Calculated properties

1. Ba5W4O15 in P-3m1: r2SCAN meta-GGA B0 139 GPa
2. LiVO2(OH)2 in P2_1: r2SCAN+rVV10 ρ_calc 2.51 g/cm3, energy relative to competing phases 50 meV atom⁻¹, E_coh 4.77 eV per atom
3. Pt2Ag3F in P-3m1: r2SCAN meta-GGA total magnetic moment per atom 0.00 μB/atom
4. Rb5Ti4O6F9 in C2/m: HSE06 hybrid DFT calculated band gap Eg 4.28 eV
5. B5CN4(102) surface in Pmma: DFT (PBEsol) work function Φ 4.81 eV
6. Cs2Mg5B4N8 in C2/c: HSE06 hybrid DFT calculated band gap Eg 3.76 eV
7. SnSiS4 in I-4: r2SCAN meta-GGA heat of formation -0.59 eV per atom
8. LiTaIrIn in F-43m: r2SCAN meta-GGA B0 177 GPa
9. LuScAs2 in I41/amd: r2SCAN meta-GGA rigidity modulus 62 GPa, elastic modulus 151 GPa
10. PtTe in R-3m: rev-vdW-DF2 ρ_calc 11.57 g/cm3, energy relative to competing phases -6 meV atom⁻¹, DOS at EF 0.49 per eV per atom
11. (SF6)(F2) in P-1: G₀W₀@r2SCAN, before the exciton calculated G0W0 band gap without excitonic effects 11.96 eV
12. MgNiAl6V6O24(AsO4)2 in R3: HSE06 hybrid DFT calculated band gap with SOC 2.13 eV
13. LiAl2TaW2N6 in C222_1: DD-RSH-CAM with spin-orbit coupling calculated band gap Eg 1.31 eV
14. Cd2SiAs2Br2 in P-4m2: HSE06 hybrid DFT calculated direct gap Eg^dir 0.99 eV, calculated band gap with SOC 0.90 eV
15. GdGe39PSe32S7 in P1: r2SCAN meta-GGA ρ_calc 4.82 g/cm3, energy relative to competing phases 93 meV atom⁻¹, E_coh 3.47 eV per atom
16. Fe2Ni3Al in P4/mmm, H interstitial (H_i): r2SCAN meta-GGA change in total cell magnetisation on addition of one hydrogen atom -0.10 Bohr magnetons, drop in the cell's total magnetization with one H atom added 0.10 Bohr magnetons
17. InAlO3 in P6_3/mmc: r2SCAN meta-GGA heat of formation -2.56 eV per atom
18. La4AlTe3 in I4/mmm: r2SCAN meta-GGA B0 53 GPa
19. Au2CuAl(110) surface in Fm-3m: DFT (PBEsol) work function Φ 4.98 eV
20. GaTe (gallium telluride) in P-3m1: r2SCAN meta-GGA r2SCAN-calculated ε_inf 8.83; vs observed: GaTe (C2/m): electronic permittivity = 6.2
21. LiHf4Zn2Al17 in Cmmm: r2SCAN meta-GGA heat of formation -0.28 eV per atom
22. ScHf2In2N2 in R-3m: r2SCAN meta-GGA cell volume per atom 16.3 A^3/atom
23. In7AsP6(01-12) surface in R3: r2SCAN+rVV10 surface energy σ 0.95 J m-2
24. NbTc2Si in P4_2/n: DFT (PBEsol) cell volume per atom 14.7 A^3/atom
25. PtSn4 in P3_121: the RPA on formation and cohesion (on r2SCAN's orbitals) (remark: from white Sn) formation energy from exact exchange plus RPA correlation (EXX+RPA) -0.29 eV per atom
26. NbGaSi in Fdd2: r2SCAN meta-GGA calculated band gap Eg 0.00 eV
27. Ca2Pd7ZnP3(001) surface in I-4m2: RPBE RPBE ΔE_ads(*N) -0.25 eV
28. Ga2Si2O7 in C2/c, carriers: electrons: HSE06 with spin-orbit coupling where it matters, over all directions electron effective mass 0.41 m_e
29. Ba7ZnNb16O48 in Pm: r2SCANh cell volume per atom 13.8 A^3/atom
30. Y3Al in Cmcm: r2SCAN meta-GGA total magnetic moment per atom 0.00 μB/atom
31. zinc-blende GeSi in F-43m: QSGW with the vertex quasiparticle band gap from QSGW including vertex corrections 1.26 eV, minimum vertical gap Eg,dir at the vertex-corrected QSGW level 2.58 eV; vs observed: Si0.5Ge0.5 (alloy, amorphous): optical gap = 1.43 eV (film, hydrogenated a-Si,Ge:H, about 50 at.% Ge, magnetron sputtered, Tauc plot)
32. TiAl2Ge(110) surface in I4/mmm: DFT-LDA surface energy σ 1.46 J m-2